HSE06 hybrid DFT predicts that interstitial C near the interface of nitrided SiO2 on the polar faces of 4H-SiC (5.4 Å into the 4H-SiC from interface 2, the C face, (000-1), of 4H-SiC against nitrided SiO2, bonded to 1 C + 2 Si at charge +2, bonded to 4 Si at charge -2) (remark: one site in one model; this method missed its lab check) has an isotropic C-13 hyperfine coupling of the atom with the most spin (charge state -1) of 40.5 MHz.

HSE06 hybrid DFT predicts that C dangling bond with three C back-bonds near the SiO2-on-diamond(111) interface (0.9 Å into the diamond from interface 2) (remark: one site in one model; this method missed its lab check) has an isotropic C-13 hyperfine coupling of the atom with the most spin (charge state 0) of 224.4 MHz.

HSE06 hybrid DFT gives an extra carbon atom in an interstitial position near the Al2O3/SiC(0001) boundary (4H polytype) (4.4 Å into the amorphous Al2O3 from interface 2, the C face, (000-1), of 4H-SiC against Al2O3, bonded to 1 Al + 2 O at charge +2, bonded to 3 Al + 1 O at charge -2) (remark: one site in one model; this method missed its lab check) an isotropic C-13 hyperfine coupling of the atom with the most spin (charge state -1) of 63.7 MHz.

HSE06 hybrid DFT gives C_O-H complex near the a-HfO2/a-InGa3Zn2O8 interface (6.8 Å into the amorphous InGa3Zn2O8 from interface 2) (remark: one site in one model; this method missed its lab check) an isotropic C-13 hyperfine coupling of the atom with the most spin (charge state +2) of 24.3 MHz.